{"formula": "monoclinic CoV2Se4", "sg": "C2/m, no. 12", "case": "+1% uniaxial strain along [100]", "xc": "DFT (LDA)", "mean atomic volume [A^3/atom]": 16.0}